## the gas-phase protolysis MoO(NH2)3Cl + NH3 → MoO(NH2)4 + HCl
ωB97X-D3(BJ) results
r(Mo–N) for the bond formed in the first product: 1.96 Å
Mayer bond order between the newly bonded Mo and N atoms in the first product: 1.10
q_Hirshfeld(Mo) in product 1: 0.91 e
r(H–Cl) for the bond formed in the second product: 1.28 Å
second-product Mayer bond order for the newly created H–Cl bond: 0.99

## second transition state in the aqueous cleavage of the Mo-N bond of MoO2(OH)-NHMoO2OH (a cluster model of the oxidised surface of a nitride of Mo) by F⁻, 3 further explicit waters, etchant at 1 mol/L, a path on which the metal first binds the new group; at this point: Mo-N breaks
B3LYP-D4/C-PCM results
internuclear distance of the scissile Mo–N bond to the leaving group: 3.237 Å
imaginary frequency magnitude: 49 cm-1